V₈Co (space group I4/mmm) by r2SCAN+rVV10 => density of electronic states g(E) within roughly 0.2 eV on either side of the Fermi level 1.091 states/eV per atom
(100) SrSeO₄ surface (space group Cmcm), 11.2 Å thick by HSE06 hybrid DFT => surface energy γ 0.25 J m-2